Crystal & Symmetry & Functional & Permittivity at 633 nm (ε1) & Permittivity at 633 nm (ε2) \\
\hline
BaCu$_2$As$_4$ & Fddd, No. 70 & r2SCAN & 8.8 & 14 \\
Mg$_3$PdIn$_3$ & P6$_3$/mmc, No. 194 & r2SCAN & -20 & 25 \\
PmPo & Fm$\bar{3}$m, No. 225 & r2SCAN+rVV10 & -0.10 & 3.3 \\
Y3HfRh4 & P4/mmm & r2SCAN & -3.8 & 9.7 \\